DFT results

formula, symmetry, theory, result, experiment
hexagonal Ti₆AgSb₂ (titanium silver antimonide), P-62m, r2SCAN meta-GGA, density of states at the Fermi level 0.76 per eV per atom, -
monoclinic Mn-Ni-Pd-Pt compound MnNi₂PdPt, P2₁/m, r2SCAN meta-GGA, platinum 5d occupation number per atom 9.1; centre of gravity of the occupied Pt 5d states with respect to the Fermi energy -3.54 eV, -
trigonal La₂N (lanthanum nitride), P-3m1, r2SCAN+rVV10, ΔE_f -1.03 eV/atom, -
monoclinic Ca₆AsN₂Br₃, C2/m, r2SCAN meta-GGA, energy separation between the two highest valence bands 0.02 eV, -
Cu2Mg(PO4)2, P1, r2SCAN meta-GGA, density of states effective mass for electrons 25 m₀; CB effective density of states at room temperature 3.1e+21 cm⁻³; energy offset of the next same-spin conduction band 0.19 eV; effective mass of a hole (m*_h) 4.8 m₀; m_dh* 8.0 m₀; N_v at room temperature 5.7e+20 cm⁻³, -
hexagonal Y-Mg compound YMg₁₅, P-6m2, r2SCAN meta-GGA, imaginary part of the interband dielectric function at 0.5 eV 190; imaginary part of the interband dielectric function at 0.75 eV 125; imaginary part of the interband dielectric function at 1 eV 68; imaginary part of the interband dielectric function at 1.25 eV 41; imaginary part of the interband dielectric function at 1.5 eV 24; imaginary part of the interband dielectric function at 2 eV 12, -
CeOF, P4/nmm, r2SCAN+U, net spin moment 0.33 μ_B/atom, -
orthorhombic C₂HCuN₄O₂, P2₁2₁2₁, r2SCAN+rVV10, ΔE_f 0.00 eV/atom, -
tetragonal Sr₃RhTiO₇ (strontium rhodium titanium oxide), I4mm, r2SCAN meta-GGA, mean Sr Bader volume 16.1 Å3; mean Rh Bader volume 10.2 Å3; mean Ti Bader volume 6.7 Å3; mean O Bader volume 12.9 Å3, -
hexagonal Ca-La-Ag compound CaLa₂Ag₆, P6/mmm, r2SCAN meta-GGA, plasma energy 4.28 eV; Fermi velocity v_F (rms) 4.85 ×10⁵ m/s; ρ_0 × λ 14.0 ×10⁻¹⁶ Ω m²; lowest free-carrier plasma energy 3.77 eV; maximum plasma frequency 4.51 eV; product of bulk resistivity and mean free path (ρ_0λ) along the optimal axis 13.1 ×10⁻¹⁶ Ω m², -
orthorhombic Nd₂USe₅ (neodymium uranium selenide), Pnma, r2SCAN+rVV10 shifted to the HSE06 gap, long-wavelength limit of the optical refractive index n_∞ 2.89; high-frequency dielectric constant 8.36; index of refraction n for 589 nm light 3.27; birefringence Δn at long wavelengths 0.169; Δn at 589 nm 0.480; optical absorption edge at 1 μm⁻¹ (direct transitions only) 1.47 eV, -
tetragonal YFeBC, P4/nmm, r2SCAN meta-GGA, average Y Bader charge 1.87 e; average Fe Bader charge 0.17 e; average B Bader charge 0.25 e; average C Bader charge -2.28 e, -
monoclinic Li₄P₂O₈·4H₂O, P2₁/c, r2SCAN + spin-orbit coupling, valence-band spin splitting Δ_v 0.00 meV; α (VB spin splitting) 0.00 eV Å; spin-orbit-induced spin splitting in the conduction band 0.00 meV; conduction-band spin-splitting coefficient α 0.00 eV Å, -
rhombohedral Ba-Pd-Zn compound Ba₂Pd₅Zn₁₂, R-3m, r2SCAN meta-GGA, volume per atom 17.8 A^3/atom, -
dolomite-type CaCo(CO₃)₂, -, HSE06 hybrid DFT, calculated band gap 4.68 eV, -
orthorhombic V-Rh-Pd compound VRhPd, Cmcm, r2SCAN meta-GGA, net spin moment 0.00 μ_B/atom, -
monoclinic C₁₂H₈Cl₂CuN₄, P2₁/c, r2SCAN+rVV10 shifted to the HSE06 gap, optical absorption edge at 1 μm⁻¹ (direct transitions only) 3.45 eV; calculated absorption edge offset above E_g 0.04 eV; optical absorption edge at 10 μm⁻¹ (direct transitions only) 5.15 eV; direct absorption coefficient at 589 nm 0.00 per μm; η_max of an ideal 0.5 μm thick solar cell (direct transitions only) 0.9 %, -
CrRhAs, P-62m, r2SCAN meta-GGA, shear modulus 67.0 GPa; elastic modulus (E) 176 GPa; Poisson coefficient 0.32; mass density 8.51 g cm⁻³; bulk modulus (K) 160 GPa; A_U 0.03, -
rhombohedral Ca-Ag-Al compound Ca₃Ag₈Al, R3m, r2SCAN meta-GGA, imaginary part of the interband dielectric function at 3 eV 5.2; imaginary part of the interband dielectric function at 5 eV 3.4, -
monoclinic Y₂O₂(O₂), C2/m, r2SCAN meta-GGA, electron effective mass m* 1.40 m₀, -
Zn2SnO4, Cmmm, r2SCAN meta-GGA, m_e*[100] 0.21 m₀; effective mass of electrons along the crystallographic b axis 0.21 m₀; m_e* along c 0.23 m₀, Zn2SnO4 (Fd-3m): electron mass 0.23 m_e
BaIrF6, R-3, r2SCAN meta-GGA, spin splitting between the valence band edges 0.26 eV; absolute difference between majority- and minority-spin CBM energies 2.55 eV, -
orthorhombic Mg-In compound Mg₂In, Pmmn, r2SCAN meta-GGA, 11 component of the elastic stiffness tensor in Voigt notation 59.5 GPa; 12 component of the elastic stiffness tensor in Voigt notation 30.5 GPa; 13 component of the elastic stiffness tensor in Voigt notation 39.3 GPa; 22 component of the elastic stiffness tensor in Voigt notation 81.4 GPa; 23 component of the elastic stiffness tensor in Voigt notation 27.8 GPa; 33 component of the elastic stiffness tensor in Voigt notation 79.0 GPa, -
NaGd(SeO4)2, P-1, r2SCAN meta-GGA, net spin moment 0.58 μ_B/atom, -